First-principles data

At the r²SCAN level, interstitial H in amorphous Ga-Zn oxide (Ga:Zn = 2:1) (remark: a learned potential made the glass; the activation energy is too high, to judge by measurements) shows a standard deviation over samples of the long-range migration barrier from the deepest site (charge +1) of 0.15 eV.

At the r²SCAN level, Mo3Al (Pm-3n) (Cr3Si-type structure, in shear on (001) along [110], other stresses relaxed) shows a volume change (at 1.4% shear strain) of 0.0 %, a volume change (at 3.5% shear strain) of 0.1 %, a volume change (at 7% shear strain) of 0.2 %, a volume change (at 10.5% shear strain) of 0.4 %, a volume change (at 14% shear strain) of 0.8 % and a volume change (at 17.5% shear strain) of 1.2 %.

According to HSE, silver adatom on free-standing single-layer 1T-HfS2 (remark: a carrier spreads over the cell; such sites, shapes and spins missed their lab check) has a net spin moment (charge 0) of 1 μB, a distance from the Ag atom to its nearest neighbour, S (charge 0) of 2.60 Å, a height of the Ag atom above the sheet's outer atomic plane (charge 0) of 1.54 Å and a Bader charge of the Ag atom (charge 0) of 0.56 e.

According to HSE, a Si vacancy near the interface of nitrided SiO2 on the polar faces of 4H-SiC (0.6 Å into the 4H-SiC from interface 1, the Si face, (0001), of 4H-SiC against nitrided SiO2, at a site bonded to 3 C + 1 N, Fermi level at the VBM of 4H-SiC, against Si) (remark: one site in one model; the defect moves or rebonds away from this site; not checked against measurements) has a formation energy (charge +2) of 4.40 eV, a formation energy (charge +1) of 5.75 eV and a formation energy (charge 0) of 7.58 eV.

At the r²SCAN level, the Ta_Zr-Sc_Zr complex in monoclinic zirconium oxide (#14) (most favourable atomic arrangement for each defect charge) (remark: not checked against measurements) shows a lowest principal value of the elastic dipole (positive if it expands the crystal) (charge 0) of -8.4 eV, a middle principal value of the elastic dipole (positive if it expands the crystal) (charge 0) of -5.9 eV and a highest principal value of the elastic dipole (positive if it expands the crystal) (charge 0) of -4.2 eV.

According to HSE, the V_O-Al_Ga complex in beta-gallia (#12) (Ga site: 6-fold O coordination, mean distance 2.00 Å, O site: 4-fold Ga coordination, mean distance 2.01 Å, net moment 0 μB (q = +2) and 1 μB (q = +1), metastable geometry for q = +1) (remark: one charge is never the lowest (negative U); it has rearranged away from the named sites; the pair isn't bound at some charges) has a mass-weighted displacement ΔQ between the charge states (+2/+1) of 2.83 amu^½ Å and a largest displacement of an atom between the charge states (+2/+1) of 0.16 Å.

According to r²SCAN, HfN (Fm-3m) (in tension along [111], other stresses relaxed) has a lowest phonon frequency (over a small supercell's wavevectors without the translations, negative if imaginary, at 15% tensile strain) of 2.24 THz and a lowest phonon frequency (over a small supercell's wavevectors without the translations, negative if imaginary, at 17.5% tensile strain) of 1.83 THz.

At the binary-encounter-Bethe (BEB) theory on G0W0 levels//ωB97X-D3(BJ) level, gaseous FeCpH (name: (cyclopentadienyl)hydridoiron) (remark: not checked against measurements) shows an electron-impact ionization rate coefficient (Maxwellian electrons, kT = 2 eV) of 5.9e-16 m³/s, an electron-impact ionization rate coefficient (Maxwellian electrons, kT = 3 eV) of 4.1e-15 m³/s, an electron-impact ionization rate coefficient (Maxwellian electrons, kT = 5 eV) of 2.3e-14 m³/s and an electron-impact ionization rate coefficient (Maxwellian electrons, kT = 10 eV) of 1.1e-13 m³/s.

According to harmonic transition-state theory on RPBE//rev-vdW-DF2, *WO(C2H5)F3 + *H → *WOF3 + *C2H6 on W(110) has a log10 of the forward rate constant in s⁻¹ (200 °C, per site at unit coverages) of 2.1, a log10 of the forward rate constant in s⁻¹ (300 °C, per site at unit coverages) of 4.1, a log10 of the forward rate constant in s⁻¹ (400 °C, per site at unit coverages) of 5.5 and a log10 of the backward rate constant in s⁻¹ (300 °C, per site at unit coverages) of -4.1.

According to r2SCAN with a full core hole, an O atom (of a hydroxyl; neighbours Zn at 2.04 Å (which has 4 O), In at 2.21 Å (6 O), In at 2.27 Å (5 O); H at 0.981 Å; 0.98 Å from the defect) at interstitial H (charge +1; as a hydroxyl; nearest metals Zn at 2.4 Å, Zn at 2.5 Å, In at 2.6 Å, In at 2.7 Å and In at 2.9 Å) in amorphous In-Zn oxide (In:Zn = 2:1) (1 eV broadening, energy scale calibrated to ZnO's measured peak) (remark: not checked against measurements; a learned potential made the glass) has a peak cross-section of the O K-edge absorption (1st of 2 peaks) of 1.32 Mb and a peak cross-section of the O K-edge absorption (2nd of 2 peaks) of 0.32 Mb.

According to r2SCAN on HSE06 geometries, the Zn_Al-N_O complex in α-aluminium oxide (#167) (spin-1 center in the 0 charge state, symmetry close to C1) (remark: such values missed their lab check; not corrected for spin contamination) has a zero-field splitting D (spin-spin part only) of 38401 MHz and a size of the zero-field splitting E (spin-spin part only) of 774 MHz.

According to ωB97M-V without VV10//ωB97X-D3(BJ), gaseous W(CO)4(thf) (name: tetracarbonyl(tetrahydrofuran)tungsten) (remark: not checked against measurements) has a mean static electronic polarizability of 24.3 Å³.

According to r2SCAN ΔSCF, the H_i-Sc_Si complex in 4H-carborundum (4H polytype, charge 0, on the Si site with 4 C at 1.88 to 1.89 Å, atom: C with 1 H at 1.08 Å, 3 Si at 1.90 to 1.91 Å and 1 Sc at 2.16 Å, 1.1 Å from the defect) (remark: such values missed their lab check; it made C-H's shift too negative) has a core-level C 1s binding-energy shift (relative to the same site in the perfect crystal) of 0.59 eV and a core-level C 1s binding-energy shift (relative to the mean over C's sites in the perfect crystal) of 0.57 eV.

According to optB88-vdW//rev-vdW-DF2, the reaction N2H4* → 2 NH2* on Mo(110) precovered with 2.7 N(CH3)2 per nm² (1.12 nm² cell) (remark: the same calculation in rev-vdW-DF2 missed its lab check on clean surfaces' barriers) has an activation barrier from the adsorbed reactant of 0.12 eV, a reverse activation barrier from the separately adsorbed products of 3.14 eV and an energy of the transition state less that on the clean surface, both relative to the gas of 0.24 eV.

At the PBEsol on r2SCAN geometries level, a recoiling N atom in BN (hexagonal BN structure, bonded to 3 B, 192-atom cell at 0 K, at r2SCAN+rVV10's lattice, kicked along [0.76 -1 0.24 -0.22], 24° from pointing at a bonded neighbour, on a line that passes 0.6 Å from the B atom 1.3 Å ahead, one trajectory after a recoil of 32.6 eV) (remark: not checked against measurements) shows a potential energy over the perfect crystal's (at the trajectory's highest frame) of 21.63 eV.

According to r2SCAN+rVV10, one Ar atom in a-La2Si2O7 (at one cell's bottleneck, in a ring of 3 La, 2 Si and 5 O atoms, centred 1.73 Å from the nearest atom of the undisturbed glass, closest contact Ar to La 2.68 Å) (remark: not checked against measurements; a learned potential made the glass; bonds of the glass change; one of the path's saddles is unconfirmed, so the barrier may be too low) has a barrier to permeation (highest point of the easiest path through the glass, relative to the free gas) of 2.61 eV, a barrier to diffusion (highest point of the easiest path through the glass, relative to the lowest site) of 1.97 eV and a zero-point correction to the barrier to permeation of 0.03 eV.

According to HSE06 on r2SCAN geometries, an In atom (bonded to 5 O; to 6 O without the defect; 2.49 Å from the defect) at an O vacancy holding one H (charge +1; as H on metal; the missing O was bonded to 2 In and 2 Ga; nearest metals Ga at 1.8 Å, Ga at 2.1 Å, In at 2.5 Å, In at 2.6 Å and In at 3.6 Å) in amorphous oxide with a metal composition of In:Ga:Zn = 3:2:1 (remark: such values missed their lab check, which had only other elements; a learned potential made the glass) has a quadrupole coupling C_Q of ¹¹⁵In of -250 MHz.

At the RPBE on rescaled r2SCAN geometries level, a free-standing 1.76 nm thick (110) film of Os2Al3 (I4/mmm) (8 atomic layers, 300 K, current along [1-10]) (remark: not checked against measurements) shows a ballistic conductance per width of 12.1 G₀/nm, a ballistic conductance per cross-sectional area of 0.525 ×10¹⁵ S/m², a ratio to the bulk's ballistic conductance per area of 0.942 and a ratio to the bulk's conductivity (at the same constant relaxation time) of 0.515.

According to r²SCAN, an extra H atom in amorphous Cu60Zr40 (in one cell, at the highest saddle of the easiest endless path, with nearby atoms Cu 1.67, Zr 2.07, Zr 2.14, Zr 2.33 Å away) (remark: a learned potential made the glass) has a Bader charge of H of -0.61 e, a rough partial volume of H of 2.1 Å³ and a largest displacement of a host atom (one of Zr) of 0.22 Å.

At the DD-PBE0 on HSE06 geometries level, S on O's site next to Zr on Hf's site in monoclinic HfO2 (P21/c) (charge -1, spin 1/2, on the O site with 3 Hf at a mean 2.08 Å, about C1 symmetry, nucleus: S with 3 Hf at 2.37 to 3.06 Å, 1 Zr at 2.40 Å and 2 O at 2.68 to 2.70 Å, part of the defect, 2.4 Å from the atom with the most spin) (remark: the isotropic part lacks core polarization) shows an isotropic ³³S hyperfine coupling a of -5.10 MHz and an axial ³³S hyperfine coupling b (A∥ = a + 2b) of 0.34 MHz.

At the RPBE on r2SCAN geometries level, Ni-site Sn in amorphous Ni60Nb40 (avg. over sites) (remark: not checked against measurements; a learned potential made the glass; only 1 site gave a value; sites were chosen for an easy hop of the host's atom) shows a binding energy to a neighbouring Ni vacancy (positive if they attract) of 0.28 eV and a barrier to hop into a neighbouring Ni vacancy of 0.07 eV.

At the harmonic transition-state theory on r2SCAN+rVV10//rev-vdW-DF2 level, I transfer from adsorbed SiClI3 to the Mo/Si-terminated tetragonal MoSi2(110) surface to give SiClI2* and I* (remark: the same calculation in rev-vdW-DF2 missed its lab check on barriers; the barrier may be too low, as DFT didn't follow the whole path) shows a log10 of the forward rate constant in s⁻¹ (200 °C) of 9.1, a log10 of the forward rate constant in s⁻¹ (300 °C) of 9.7, a log10 of the forward rate constant in s⁻¹ (400 °C) of 10.1, a log10 of the backward rate constant in s⁻¹ (300 °C, per site at unit coverages) of 1.9 and a log10 of the reaction probability per collision from the gas (300 °C) of 0.0.

According to LAK on r2SCAN geometries, InGaZnO4 (R3m) with Lu on 11.1% of the Zn sites (1.4×10²¹ cm⁻³) (crystal with Ga and Zn in separate layers, periodic array of neutral dopants, at the undoped r2SCAN lattice, no spin-orbit coupling) (remark: not checked against measurements) has a computed band gap of the undoped host of 1.981 eV.

According to r²SCAN, an O atom (neighbours Ga at 1.93 Å (which has 5 O), Zn at 1.98 Å (4 O), In at 2.14 Å (6 O); 3.54 Å from the defect) at an O vacancy with one H 2.0 Å away (charge -1; as H on metal; the missing O was bonded to 1 In and 2 Ga; the metals nearest to the vacant site are In at 1.5 Å, Ga at 2.0 Å, Ga at 2.6 Å, Zn at 3.3 Å and Ga at 3.4 Å) in amorphous oxide with a metal composition of In:Ga:Zn = 2:3:1 (remark: such values missed their lab check; a learned potential made the glass; it may ionize in a larger cell; metals trap two of the electrons, and in HSE06 such forms are almost never as stable as charge +1) has a quadrupole coupling C_Q of ¹⁷O of -3.33 MHz and a field-gradient asymmetry η of 0.38.